First-principles data

Formula & System & Theory & Remark & Valence band maximum below the vacuum level [eV] \\
\hline
Zn2PI & ultrathin sheet, two monolayers in the same orientation, iodine above iodine & PBE+D3 & doubtful & 4.41 \\
GeSSe & ultrathin sheet & r2SCAN+D3(BJ) & doubtful & 5.87 \\
GeSb2Se4 & sheet & r2SCAN & doubtful & 5.83 \\
Ga2SeS & sheet & r2SCAN & doubtful & 6.45 \\
WS2 & ultrathin sheet & PBE+D3(BJ) & - & 5.69 \\
ScSbSeTe2 & sheet & PBE+D3(BJ) & doubtful & 5.69 \\
InGaSSe & ultrathin sheet, parallel bilayer, Se-on-S stacking & RPBE+D3 & doubtful & 6.31 \\
Sb2Se2Te & ultrathin sheet, parallel bilayer, Se-on-Te stacking & PBE+D3(BJ) & - & 5.07 \\
InGaTe2 & ultrathin sheet, parallel-stacked bilayer with Te in the hollow position & MS2 & doubtful & 5.24 \\
WSTe & sheet, two layers, turned 180°, S over Te & PBE+D3(BJ) & doubtful & 3.10 \\
Ga2TeSe & sheet, two layers, turned 180°, Te over a hollow & r2SCAN+D3(BJ) & doubtful & 5.72 \\
PtS2 & ultrathin sheet, two monolayers in the same orientation, sulfur above sulfur & PBE & - & 6.02 \\
HgGeSe2 & ultrathin sheet, two monolayers in the same orientation, selenium above selenium & LDA & doubtful & 5.71 \\
InGaS2 & sheet, two layers, parallel, S over S & PBEsol+D3(BJ) & doubtful & 6.33 \\
InS & sheet & optB88-vdW & - & 6.73 \\
CdCl2 & ultrathin sheet, double layer, interlayer rotation 180°, Cl at the Cd top site & PBE+D3(BJ) & - & 7.97 \\